{"formula": "VNi2PO7", "sg": "Cm", "case": "neutral antisite vanadium on the Ni sublattice, 33-site supercell", "xc": "HSE", "average outward displacement of the defect's nearest neighbors [angstrom]": -0.096, "largest host-atom relaxation distance [angstrom]": 0.833}
{"formula": "Al2Ga6N3As5", "sg": "P1", "case": "neutral N monovacancy (site 1 of 3), 32-site supercell", "xc": "r²SCAN", "average outward displacement of the defect's nearest neighbors [angstrom]": -0.007, "largest host-atom relaxation distance [angstrom]": 0.443}
{"formula": "Au2RuZr", "sg": "P4/mmm", "case": "neutral Ru monovacancy, 32-site supercell", "xc": "r²SCAN", "average outward displacement of the defect's nearest neighbors [angstrom]": 0.015, "largest host-atom relaxation distance [angstrom]": 0.078}
{"formula": "CuBa2Ge3", "sg": "Fmmm", "case": "neutral Ge monovacancy (site 1 of 2), 24-site supercell", "xc": "r²SCAN", "average outward displacement of the defect's nearest neighbors [angstrom]": 0.157, "largest host-atom relaxation distance [angstrom]": 0.441}
{"formula": "VSr3Si2O8", "sg": "P-3m1", "case": "neutral antisite vanadium on the Si sublattice, 42-site supercell", "xc": "r²SCAN", "average outward displacement of the defect's nearest neighbors [angstrom]": 0.156, "largest host-atom relaxation distance [angstrom]": 0.214}
{"formula": "AlCrZrC", "sg": "P-6m2", "case": "neutral Al monovacancy (18-fold site), 32-site supercell", "xc": "r²SCAN", "average outward displacement of the defect's nearest neighbors [angstrom]": 0.004, "largest host-atom relaxation distance [angstrom]": 0.068}
{"formula": "Si3Ge2Sn", "sg": "P1", "case": "neutral Ge monovacancy (next to 2 Ge and 2 Si), 48-site supercell", "xc": "r²SCAN", "remark": "doubtful: a label or description may not fit the structure that was computed", "average outward displacement of the defect's nearest neighbors [angstrom]": -0.573}
{"formula": "Zr2Ge", "sg": "P31m", "case": "neutral Ge monovacancy (site 1 of 2), 27-site supercell", "xc": "r²SCAN", "average outward displacement of the defect's nearest neighbors [angstrom]": -0.113, "largest host-atom relaxation distance [angstrom]": 0.305}
{"formula": "Al6As5Sb", "sg": "C222", "case": "neutral As monovacancy (site 2 of 3), 24-site supercell", "xc": "r²SCAN", "average outward displacement of the defect's nearest neighbors [angstrom]": -0.167, "largest host-atom relaxation distance [angstrom]": 0.523}
{"formula": "Ru6Hf2C", "sg": "Fm-3m", "case": "neutral Hf monovacancy, 36-site supercell", "xc": "r²SCAN", "average outward displacement of the defect's nearest neighbors [angstrom]": -0.065, "largest host-atom relaxation distance [angstrom]": 0.075}
{"formula": "SiSn", "sg": "Pmm2", "case": "neutral Si vacancy (site 3 of 6), 24-atom cell", "xc": "r²SCAN", "remark": "doubtful: a label or description may not fit the structure that was computed", "average outward displacement of the defect's nearest neighbors [angstrom]": -0.491}
{"formula": "Au4Pd4Ba3", "sg": "I-42m", "case": "neutral antisite Au on the Pd sublattice, 33-site supercell", "xc": "GGA-PBEsol", "average outward displacement of the defect's nearest neighbors [angstrom]": 0.034, "largest host-atom relaxation distance [angstrom]": 0.086}
{"formula": "Ga2TeSe", "sg": "P-6m2", "case": "neutral Se vacancy, 32-atom cell", "xc": "rev-vdW-DF2", "remark": "doubtful: the cell, or its vacuum, may be too small for this result", "average outward displacement of the defect's nearest neighbors [angstrom]": 0.424, "largest host-atom relaxation distance [angstrom]": 0.821}
{"formula": "SnIrRuMg", "sg": "F-43m", "case": "neutral antisite Ru on the Mg sublattice, 32-site supercell", "xc": "r²SCAN", "average outward displacement of the defect's nearest neighbors [angstrom]": -0.046, "largest host-atom relaxation distance [angstrom]": 0.082}
{"formula": "TlPO3", "sg": "P21/c", "case": "neutral O monovacancy (site 3 of 3), 40-site supercell", "xc": "HSE", "average outward displacement of the defect's nearest neighbors [angstrom]": -0.293, "largest host-atom relaxation distance [angstrom]": 0.894}
{"formula": "MgCu2P2O8", "sg": "P1", "case": "neutral Cu vacancy (site 2 of 2), 26-atom cell", "xc": "r²SCAN", "average outward displacement of the defect's nearest neighbors [angstrom]": 0.106, "largest host-atom relaxation distance [angstrom]": 0.326}
{"formula": "MoSiC2", "sg": "R3m", "case": "neutral C monovacancy (next to 3 Mo and 1 Si), 32-site supercell", "xc": "r²SCAN", "average outward displacement of the defect's nearest neighbors [angstrom]": -0.162, "largest host-atom relaxation distance [angstrom]": 0.204}
{"formula": "Fe3ZnC", "sg": "Pm-3m", "case": "neutral Fe vacancy, 35-atom cell", "xc": "r²SCAN", "average outward displacement of the defect's nearest neighbors [angstrom]": -0.225, "largest host-atom relaxation distance [angstrom]": 0.226}
{"formula": "Al3Zn4CuLa2", "sg": "P-4m2", "case": "neutral Zn monovacancy (site 2 of 3), 30-site supercell", "xc": "r²SCAN", "average outward displacement of the defect's nearest neighbors [angstrom]": -0.181, "largest host-atom relaxation distance [angstrom]": 0.269}
{"formula": "Al3Ti2Hf2", "sg": "Cmmm", "case": "neutral antisite Al on the Hf sublattice, 28-site supercell", "xc": "r²SCAN", "average outward displacement of the defect's nearest neighbors [angstrom]": 0.002, "largest host-atom relaxation distance [angstrom]": 0.041}
{"formula": "Be12Pd", "sg": "I4/mmm", "case": "neutral Be vacancy (site 2 of 3), 52-atom cell", "xc": "r²SCAN", "average outward displacement of the defect's nearest neighbors [angstrom]": -0.003, "largest host-atom relaxation distance [angstrom]": 0.320}
{"formula": "GaSc3O", "sg": "P63/mmc", "case": "neutral Ga monovacancy, 30-site supercell", "xc": "r²SCAN", "average outward displacement of the defect's nearest neighbors [angstrom]": 0.047, "largest host-atom relaxation distance [angstrom]": 0.068}
{"formula": "Ga2PtRu", "sg": "P4/mmm", "case": "neutral Pt monovacancy, 32-site supercell", "xc": "r²SCAN", "remark": "doubtful: the result may have an error that comes from the set-up or the analysis", "average outward displacement of the defect's nearest neighbors [angstrom]": -0.060}
{"formula": "HfBaS3", "sg": "R-3c", "case": "neutral Ba monovacancy, 30-site supercell", "xc": "r²SCAN", "average outward displacement of the defect's nearest neighbors [angstrom]": 0.072, "largest host-atom relaxation distance [angstrom]": 0.105}